Calculated properties

At the GGA-PBEsol level, trigonal Al4CuAg2Ni in No. 156 shows an average volume per atom of 15 Å³ per atom. According to MS-PBEl, tetragonal Al5Cu4Mn in No. 123 has a DOS within ~0.2 eV of EF of 0.256 states/eV per atom and a largest atomic spin magnetic moment of 1.185 μB. According to TPSS, monoclinic ordered Zn0.375Cd0.625Se0.5Te0.5 in No. 8 has an electron effective mass m* of 0.07 m_0. According to HSE, monoclinic Y4N2STe2 in No. 12 (+1.6% uniaxial strain along [001]) has a maximum first-shell bond length around yttrium of 2.339 Å and a mean transverse strain ε_trans of -0.423 %. According to r²SCAN+D3(BJ), VRu8 in I4/mmm has a DOS within ~0.2 eV of EF of 1.118 states/eV per atom. At the MVS level, trigonal In2Sn2Te5 in No. 164 shows a DOS within ~0.2 eV of EF of 0.116 states/eV per atom. According to DD-RSH-CAM, trigonal ScAuSe2 in No. 156 has a computed smallest direct gap of 1.770 eV. According to r²SCAN, orthorhombic NiPt3Co4 in No. 71 has a heat of formation of -0.1 eV/atom. At the r²SCAN+D3(BJ) level, C3S8 in P-1 (at 1 GPa) shows a min. optical phonon freq. at Γ (imag. as negative) of 44.28 cm^-1. According to r²SCAN+D3(BJ), monoclinic C4H4O2 in No. 4 (+2% biaxial strain in the (001) plane) has a computed VBM–CBM gap of 3.9 eV. According to r²SCAN, HfTi3C3Si in R3m (-0.5% uniaxial strain along [0001]) has an average volume per atom of 12 Å³ per atom. According to evGW@r²SCAN, rhombohedral BiNaCl6 in No. 166 has a computed smallest direct gap of 3.873 eV.